Computed values

Task: estimate the GGA-PBEsol result for the band of the symmetric Si-C stretch of CH3 bonded to Si (mixed with the motion of the slab's own bonds; one mode per cell) at the reacting site after the step SiMe3(NMe2) → SiMe3* + NMe2* on siloxane-terminated α-quartz SiO2(0001) (1.4 nm² cell) (remark: not checked against measurements; the product may have lower forms; less sure, as it couples to atoms that were held; rough, from few k-points).
Answer: per-cell infrared absorption intensity summed over x and y in the surface plane 6.8 km/mol